aluminum substituted for molybdenum in a stack of amorphous Al2O3 sandwiched between Mo(110) electrodes with 6.2 extra oxygen atoms per square nanometer (mixed Mo/O site (6 Mo, 3 O), 1.0 Å from the electrode's outermost plane at interface 1, 8.9×10¹³ cm⁻²) was studied in LAK (remark: one site in one model; only its sign was checked against measurements), where its change in electron barrier height, ΔΦB,n (positive = higher EWF) equals -0.06 eV. Within DFT (r2SCAN), oxygen vacancy in TiN(001)/amorphous Al2O3/TiN(001) capacitor stack with 5.2 nm⁻² of additional oxygen (in a-Al2O3, 3.8 Å from the outermost atomic plane of the electrode at interface 2, coordinated by 3 Al, 8.6×10¹³ cm⁻²) (remark: one site in one model; includes a wider rearrangement of the stack; another form of the defect shifts it differently; only its sign was checked against measurements) is found to have a change in electron barrier height, ΔΦB,n (positive = higher EWF) of -0.80 eV. Within LAK, V_N in an amorphous-Ta2O5 stack between TiN(001) electrodes (6-fold Ti-coordinated site in the electrode, 4.2 Å from interface 1, 8.6×10¹³ cm⁻²) (remark: one site in one model; the oxide holds a little charge at the Fermi level; only its sign was checked against measurements) is found to have a change in electron barrier height, ΔΦB,n (positive = higher EWF) of 0.00 eV. Within DFT (r2SCAN), Al_Ti in the TiN(001)/m-HfO2(010)/TiN(001) stack with 3.7 excess O per nm² (outermost electrode layer at interface 1, site coordinated by 5 N + 1 O, 9.4×10¹³ cm⁻²) (remark: one site in one model; only its sign was checked against measurements) is found to have a change in electron barrier height, ΔΦB,n (positive = higher EWF) of 0.00 eV. substitutional H at the O site in an amorphous SiO2 stack between TiN(001) electrodes with 1.7 extra O/nm² (mixed Si/Ti site (2 Si, 1 Ti), 2.0 Å from the electrode's outermost plane at interface 1, 8.6×10¹³ cm⁻²) was studied in DFT (PBEsol) (remark: one site in one model; another form of the defect shifts it differently; only its sign was checked against measurements), where its change in electron barrier height, ΔΦB,n (positive = higher EWF) equals 0.14 eV. interstitial N in a stack of monoclinic HfO2(001) between TaC(001) electrodes (2.0 Å from the electrode's outer plane at interface 1, 7.5×10¹³ per cm²) was studied in LAK (remark: one site in one model; the defect moves or rebonds away from this site; another form of the defect shifts it differently; only its sign was checked against measurements), where its change in electron barrier height, ΔΦB,n (positive = higher EWF) equals 0.42 eV. Within LAK, interstitial H in a stack of monoclinic HfO2(010) between Mo(110) electrodes with 5.6 more O per nm² (1.6 Å from the electrode's outer plane at interface 1, 9.4×10¹³ per cm²) (remark: one site in one model; only its sign was checked against measurements) is found to have a change in electron barrier height, ΔΦB,n (positive = higher EWF) of 0.15 eV. Within DFT (PBEsol), W on Zr's site in a stack of orthorhombic Hf0.5Zr0.5O2 between W(001) electrodes with 6.0 more O per nm² (2.6 Å off the electrode's outermost plane at interface 1, site: 7 O, 7.5×10¹³ per cm²) (remark: one site in one model; only its sign was checked against measurements) is found to have a change in electron barrier height, ΔΦB,n (positive = higher EWF) of -0.09 eV. Within LAK, F on O's site in a stack of amorphous Al2O3 between TaN(001) electrodes (2.0 Å from the electrode's outer plane at interface 1, at a site bonded to 2 Al + 1 Ta, 8.0×10¹³ per cm²) (remark: one site in one model; only its sign was checked against measurements) is found to have a change in electron barrier height, ΔΦB,n (positive = higher EWF) of -0.22 eV. V_O in an amorphous-HfO2 stack between Ti3AlC(001) electrodes (in a-HfO2, 3.6 Å from the outermost atomic plane of the electrode at interface 2, coordinated by 3 Hf, 7.2×10¹³ cm⁻²) was studied in hybrid DFT (HSE06) (remark: one site in one model; includes a false magnetism of the electrode; only its sign was checked against measurements), where its change in electron barrier height, ΔΦB,n (positive = higher EWF) equals -0.14 eV. an interstitial F atom in a stack of amorphous HfO2 between two W(110) electrodes, with 6.2 excess O atoms per nm² (2.2 angstrom from the electrode's outer atomic plane at interface no. 1, 8.8×10¹³ per square centimetre) was studied in LAK (remark: one site in one model; only its sign was checked against measurements), where its change in electron barrier height, ΔΦB,n (positive = higher EWF) equals 0.01 eV. F_i in an Ru(0001)/a-HfO2/Ru(0001) stack (2.7 Å deep in the electrode from interface 1, areal density 10.5×10¹³ cm⁻²) was studied in DFT (PBEsol) (remark: one site in one model; only its sign was checked against measurements), where its change in electron barrier height, ΔΦB,n (positive = higher EWF) equals 0.03 eV. Within DFT (PBEsol), Ti substituting for Si in a stack of amorphous SiO2 sandwiched between Mo(110) electrodes, with 1.8 nm⁻² of excess O (2.5 Å off the electrode's outermost plane at interface 1, site: 4 O, 8.9×10¹³ per cm²) (remark: one site in one model; includes another atom's leaving its site; includes a wider rearrangement of the stack; only its sign was checked against measurements) is found to have a change in electron barrier height, ΔΦB,n (positive = higher EWF) of 0.14 eV. C-substituted O site in an a-HfO2 layer stack contacted by TaN(001) electrodes (mixed Hf/Ta site (3 Hf, 1 Ta), 2.1 Å from the electrode's outermost plane at interface 1, 8.0×10¹³ cm⁻²) was studied in DFT (r2SCAN) (remark: one site in one model; only its sign was checked against measurements), where its change in electron barrier height, ΔΦB,n (positive = higher EWF) equals -0.10 eV. Within DFT (PBEsol), Al on Zr's site in a stack of orthorhombic Hf0.5Zr0.5O2 between TiN(111) electrodes with 5.6 more O per nm² (3.1 Å from the electrode's outer plane at interface 2, in the orthorhombic Hf0.5Zr0.5O2, at a site bonded to 6 O, 6.3×10¹³ per cm²) (remark: one site in one model; the oxide holds a little charge at the Fermi level; only its sign was checked against measurements) is found to have a change in electron barrier height, ΔΦB,n (positive = higher EWF) of 0.09 eV. interstitial F in a stack of amorphous Al2O3 between W(110) electrodes with 6.2 more O per nm² (1.8 Å from the electrode's outer plane at interface 1, 8.8×10¹³ per cm²) was studied in DFT (r2SCAN) (remark: one site in one model; only its sign was checked against measurements), where its change in electron barrier height, ΔΦB,n (positive = higher EWF) equals 0.23 eV. F-substituted O site in an a-SiO2 stack with Ru(0001) electrodes on both sides and 1.1 more O per square nanometre (mixed Ru/Si site (1 Ru, 1 Si), 2.4 Å from the electrode's outermost plane at interface 1, 10.5×10¹³ cm⁻²) was studied in DFT (PBEsol) (remark: one site in one model; only its sign was checked against measurements), where its change in electron barrier height, ΔΦB,n (positive = higher EWF) equals -0.41 eV. C on O's site in a stack of monoclinic ZrO2(010) between TiN(001) electrodes (3.1 Å from the electrode's outer plane at interface 1, in the monoclinic ZrO2, at a site bonded to 1 Ti + 2 Zr, 9.2×10¹³ per cm²) was studied in LAK (remark: one site in one model; the defect moves or rebonds away from this site; includes a wider rearrangement of the stack; another form of the defect shifts it differently; only its sign was checked against measurements), where its change in electron barrier height, ΔΦB,n (positive = higher EWF) equals 0.37 eV. Within LAK, H_i in an Pt(111)/a-SiO2/Pt(111) stack (1.7 angstrom from the electrode's outer atomic plane at interface no. 1, 9.9×10¹³ per square centimetre) (remark: one site in one model; run without spin; only its sign was checked against measurements) is found to have a change in electron barrier height, ΔΦB,n (positive = higher EWF) of -0.02 eV.